First-principles data

B2 ScPt(110) slab (Pm3̄m), t_film = 13.8 Å
functional: HSE12
remark: doubtful: it includes the strain energy of another functional's geometry
surface energy σ: 1.34 J m-2

WCo₂Ni(100) slab (I4̄m2), t_film = 3.5 Å
functional: r2SCAN meta-GGA
surface energy σ: 2.92 J m-2

Fr₃FeF₆(110) slab (Fm3̄m), t_film = 13.5 Å
functional: DFT (PBEsol)
surface energy σ: 0.16 J m-2

ZrAuZn₂(110) slab (F4̄3m), t_film = 9.1 Å
functional: DFT (PBEsol)
surface energy σ: 1.37 J m-2

GdPtP(112̄0) slab (P6̄m2), t_film = 10.3 Å
functional: r2SCAN meta-GGA
remark: doubtful: it includes the strain energy of another functional's geometry
surface energy σ: 1.48 J m-2

NiZn₂Al₆(101̄0) slab (P6̄2m), t_film = 11.9 Å
functional: r2SCAN meta-GGA
surface energy σ: 0.95 J m-2

ZrMoGe(100) slab (Pnma), t_film = 10.5 Å
functional: HSE06 hybrid DFT
remark: doubtful: it includes the strain energy of another functional's geometry
surface energy σ: 2.92 J m-2

ordered NbW₀.₅Mo₀.₅(110) slab (Fm3̄m), t_film = 9.0 Å
functional: DFT (PBEsol)
surface energy σ: 2.90 J m-2

Sc₃Cu₃SiGe₂(101̄0) slab (P6̄2m), t_film = 5.6 Å
functional: DFT (PBEsol)
surface energy σ: 1.91 J m-2

Cd₅SSeTe₃(010) slab (Cm), t_film = 4.4 Å
functional: DFT (PBEsol)
surface energy σ: 0.25 J m-2

Zr₂NiP₂(101̄0) slab (P6₃/mmc), t_film = 9.7 Å
functional: DFT (PBEsol)
surface energy σ: 2.37 J m-2

Pd₆InBi₂(101̄0) slab (P6̄2m), t_film = 6.5 Å
functional: DFT (PBEsol)
surface energy σ: 1.09 J m-2

Y3PtZn2 (P-3m1), (10-10) surface, 8.5 Å film
functional: MS-B86bl
remark: doubtful: it includes the strain energy of another functional's geometry
surface energy σ: 1.15 J m-2

NiAl₆(101̄0) slab (R3̄), t_film = 10.5 Å
functional: r2SCAN meta-GGA
surface energy σ: 1.12 J m-2

Ni₃Cu₇(010) slab (C2/m), t_film = 7.1 Å
functional: HSE06 hybrid DFT
remark: doubtful: it includes the strain energy of another functional's geometry
surface energy σ: 1.67 J m-2

YAgAl (P-62m), (10-10) surface, 12.4 Å film
functional: vdW-DF3-opt2
remark: doubtful: it includes the strain energy of another functional's geometry
surface energy σ: 1.44 J m-2